| Crystal | Symmetry | Case | Method | Remark | Result |
|---|---|---|---|---|---|
| rhombohedral LaAlO3 | R-3c | interstitial Ru | DD-RSH-CAM | a lower state may be missing; this method missed its lab check on levels | PL FWHM (300 K, electron capture, initial charge +2) 0.72 eV |
| ordered inverse spinel zinc orthostannate | P4_122, No. 91 | Na_Zn center, lattice site of multiplicity 4 and Wyckoff letter a, bonded to 6 O, bond lengths averaging 2.12 Å | DD-RSH-CAM | this method missed its lab check on levels | PL FWHM (300 K, electron capture, initial charge 0) 0.72 eV |
| rutile MgF2 | P42/mnm | Er on Mg's site | DD-RSH-CAM | a lower state may be missing; this method missed its lab check on levels | luminescence band width at 300 K for capture of a hole by the defect with charge 0 0.81 eV |
| Dy2O3 | Ia-3 | Re on Dy's site, on the 8a site with 6 O neighbours at a mean 2.28 Å | DD-RSH-CAM | - | PL FWHM (300 K, electron capture, initial charge +2) 0.74 eV |
| magnesium aluminate spinel | - | Ce_Al center | hybrid DFT (HSE06) | not checked against measurements | luminescence band width at 300 K for capture of a hole by the defect with charge 0 0.77 eV |
| ordered Ga0.25Al0.75P | P-43m, No. 215 | Rh_Al center, ordered alloy | DD-RSH-CAM | - | PL FWHM (300 K, electron capture, initial charge 0) 0.30 eV |
| Al7BN8 | Cm, No. 8 | vanadium substitutional on B, ordered alloy | hybrid DFT (HSE06) | this method missed its lab check on levels | PL FWHM (300 K, electron capture, initial charge +1) 0.69 eV |
| GaAl7N8 | Cm | Bi on Al's site, an ordered alloy, on the 4b site with 4 N neighbours at a mean 1.89 Å | hybrid DFT (HSE06) | - | PL FWHM (300 K, electron capture, initial charge +1) 0.58 eV |
| ordered Mg0.5Zn0.5Se | P-4m2, No. 115 | As_Se center, ordered alloy | DD-RSH-CAM | this method missed its lab check on levels | PL FWHM (300 K, electron capture, initial charge 0) 0.43 eV |
| ordered Mg0.75Cd0.25Te | P-43m, No. 215 | Ge_Cd center, ordered alloy | hybrid DFT (HSE06) | - | PL FWHM (300 K, electron capture, initial charge +1) 0.34 eV |
| zinc-blende ZnS | F-43m | Mo on Zn's site | hybrid DFT (HSE06) | - | luminescence band width at 300 K for capture of a hole by the defect with charge 0 0.37 eV |
| ordered In0.25Al0.75P | P-43m, No. 215 | Sb_In center, ordered alloy | DD-RSH-CAM | - | luminescence band width at 300 K for capture of a hole by the defect with charge +1 0.29 eV |